Simulation summary

ScRu on Cd₂SeTe(110) by r²SCAN => interfacial energy -0.84 J/m²
V3Pd on c-BN(110) by r²SCAN => interfacial energy 3.23 J/m²
LaTe on 6H-SiC(0001) by r²SCAN => interfacial energy 1.88 J/m²
ZrZn on InAlAs₂(110) by r²SCAN => interfacial energy 0.10 J/m²
Ba on ZnO(000-1) by r²SCAN => interfacial energy -3.22 J/m²
TaSn2 on GaAs(001) by r²SCAN => interfacial energy 0.84 J/m²
Y₅Ge₃ on 4H-SiC(0001) by r²SCAN => interfacial energy 1.49 J/m²
Tb on InGaP₂(110) by r²SCAN => interfacial energy -3.42 J/m²
Er₃Si₅ on ZnSe(001) by r²SCAN => interfacial energy -0.72 J/m²
HfB₂ on CdS(0001) by r²SCAN => interfacial energy 0.02 J/m²
Zr₃Au on Ge(110) by r²SCAN => interfacial energy -0.92 J/m²
ScCo on SiGe(001) by r²SCAN => interfacial energy -0.21 J/m²